Calculated properties

Task: estimate the r2SCAN+SOC result for GaBNSb (Pmc21).
Answer: density of states N(E) averaged over approximately EF ± 0.2 eV 0.201 states/eV per atom